DFT results

1. Ba6Pt2N (P21/c): DFT (r2SCAN) resistivity times mean free path along worst axis 55.5 ×10⁻¹⁶ Ω m²